Computed values

Within r²SCAN, Rh replacing Si in Ru1 Si1 (No. 221) is found to have a net Bader charge of rhodium of -0.21 e, a local magnetic moment on Rh of 0 Bohr magnetons, a defect relaxation volume of 2.9 Å3, a d_min(Rh-Ru) of 2.59 Å and a d_min(Rh-Si) of 2.88 Å.
Within r²SCAN, an interstitial Rh atom in a-SiO2 with an OH:Si ratio of 1:6 (q = +1, cell-to-cell mean) (remark: the glass is a bond-switching model) is found to have a Bader charge of Rh at the transition state of migration of 0.76 e, a total spin moment at the transition state (TS) of the hop of 2 Bohr magnetons, a distance between Rh and the closest neighboring atom in the activated state of migration of 2.24 Å and a transition-state strain energy of the glass matrix for migration of 0.57 eV.
Within r²SCAN, an added Rh atom in MoC (P-6m2) (having taken the site of one C, which it pushed off) is found to have a net Bader charge of rhodium of -0.39 e, a local magnetic moment on Rh of 0 Bohr magnetons, a defect relaxation volume of 18.3 Å3, a d_min(Rh-C) of 2.03 Å and a d_min(Rh-Mo) of 2.27 Å.
A surface Rh atom (bonded to 9 Rh, and to C and Al of the adsorbate; 0.2 Å above the adsorbate-free surface's top heavy atom; one of 2 alike) beside the adsorbed product of the step AlMe3 → AlMe2* + Me* on Rh(111) (clean surface) (surface concentration Γ = 1.01 nm⁻²) was studied in r²SCAN on r²SCAN+rVV10 geometries (remark: the product may have lower forms), where its Rh Bader charge (ground state) equals -0.26 e and its Bader charge of Rh with the core hole (hole charge included) equals -0.32 e.
Within r²SCAN, vacancy-assisted Rh migration in C1 Ti1 (No. 225) (substitutional on the Ti site, paired with V_Ti) is found to have a QB(Rh, TS) from Bader charge analysis of 0.26 e, a local magnetic moment on Rh in the transition state of 0 Bohr magnetons, a relaxation volume at the saddle point of 5.0 Å3 and a closest Rh-C contact in the saddle-point configuration of 2.08 Å.